Computed values

PET-OMat-S (machine-learned potential) run on tetragonal WLaN2 (P4/mmm, #123) finished: incompressibility = 169 GPa
PBEsol run on trigonal SnAl2Fe3 (P-3m1, #164) finished: incompressibility = 188 GPa
PET-OMat-S (machine-learned potential) run on orthorhombic Mo2WTa (Cmmm, #65) finished: incompressibility = 247 GPa
PET-OMat-S (machine-learned potential) run on hexagonal InCu2Ag3 (P-6m2, #187) finished: incompressibility = 85 GPa
r2SCAN run on TaRuFe4 (F-43m) (remark: doubtful) finished: incompressibility = 199 GPa
PBEsol run on AcLaTl2Se3S (Pm) finished: incompressibility = 38 GPa
SevenNet-0 (machine-learned potential) run on monoclinic LaHTe2 (P21/m, #11) (remark: doubtful: it relaxed to a cell whose proportions differ from the given one's by over 8%) finished: incompressibility = 28 GPa
PBEsol run on Hf3Au2 (I4/mmm) finished: incompressibility = 138 GPa
EAM (force field) run on monoclinic AuAgPt8 (P2/m, #10) finished: incompressibility = 224 GPa
GFN1-xTB (tight binding) run on Al4P3As (Amm2) finished: incompressibility = 70 GPa
PBEsol run on cubic SrAl2O4 (strontium aluminate) (Fd-3m, #227) finished: incompressibility = 158 GPa
PBEsol run on hexagonal CoTaGe (P63mc, #186) finished: incompressibility = 200 GPa